| compound | symmetry | system | theory | remark | result |
|---|---|---|---|---|---|
| SnSeTe(0 1 0) surface | Pnma, no. 62 | film 4.0 angstroms in thickness | r²SCAN | - | work function Φ 5.3 eV |
| LaCoBN | P4/nmm | - | HSE | - | average DOS within approximately ±0.2 eV of the Fermi level 0.141 states/eV per atom |
| AlInGe₂O₇ | Imma, no. 74 | - | r²SCAN | - | mean atomic volume 10 A^3/atom |
| Co₃Pt₃Cu | R3m, no. 160 | - | PET-OMat-S (machine-learned potential) | - | formation energy from the elements 0.0 eV/atom |
| Co3NiCu10 | C2 | - | MACE-MPA-0 (machine-learned potential) | - | formation energy from the elements 0.1 eV/atom |
| ordered PtTe₀.₅Se₀.₅ | P6̄m2, no. 187 | - | HSE | - | computed E_gap 0.0 eV |
| PbCO₂Cl | C2/m, no. 12 | substitutional P on the C site (P_{C}), 1-in-8 replacement | HSE | - | a-axis lattice constant 6.017 Å; b-axis lattice constant 6.024 Å; c 9.597 Å; volumetric strain based on volume per atom -0.087 % |
| K₃H₂F(1 0 0) surface | Immm, no. 71 | film 5.8 angstroms in thickness | HISS | - | VBM depth below vacuum 4.4 eV |
| AcIrCoO₆ | P312, no. 149 | neutral F interstitial (Fᵢ), 27 atoms per supercell, pure elements as reference | r²SCAN | doubtful: it includes the strain energy of another functional's geometry | ΔE_f -1.0 eV |
| KBaBi(101̄0) surface | P6₃/mmc, no. 194 | film 10.5 angstroms in thickness | r²SCAN | - | surface energy γ 0.8 J/m2 |
| HfSSe | P1, no. 1 | substitutional As on the Se site (As_{Se}) (site 1 of 5), 1-in-10 replacement | PET-OMat-S+D3(BJ) (machine-learned potential) | - | energy of substitution 2.2 eV |
| Ti₂ZnSb₃ | P4̄m2, no. 115 | neutral Ti vacancy (V_{Ti}), 24-atom supercell | SOGGA | - | average DOS within approximately ±0.4 eV of the Fermi level 0.693 states/eV per atom |